1. La<sub>3</sub>AlTl<sub>3</sub>Sn<sub>2</sub> [Cm]: SevenNet-0 (machine-learned potential) bulk modulus 48 GPa
2. Ti2MoAu [Fm-3m]: EAM (force field) bulk modulus 147 GPa
3. Ti<sub>3</sub>AgAl<sub>4</sub> [P2/m]: HSE06 hybrid DFT bulk modulus 115 GPa
4. Ti<sub>2</sub>Au<sub>3</sub> [P4/nmm]: MACE-MPA-0 (machine-learned potential) bulk modulus 160 GPa